| Formula | Case | Functional | Remark | O K-edge absorption cross section at the 1st of 2 peaks [Mb] | Absolute height of the 2nd of 2 peaks in the oxygen K-edge absorption spectrum [Mb] |
|---|---|---|---|---|---|
| amorphous InGaZnO4 (cooled at 270 K/ps) | O atom (neighbours Zn at 1.92 Å (which has 4 O), Zn at 2.03 Å (4 O), In at 2.09 Å (6 O), In at 2.28 Å (6 O); 1.77 Å from the defect) at an O vacancy (charge +2; the missing O was bonded to 1 In, 1 Ga and 2 Zn; nearest metals Zn at 1.6 Å, In at 2.3 Å, Zn at 2.3 Å, Ga at 2.7 Å and In at 3.4 Å), 1 eV broadening, energy scale calibrated to ZnO's measured peak | LAK with a full core hole on r²SCAN geometries | not checked against measurements; a learned potential made the glass | 1.07 | 0.80 |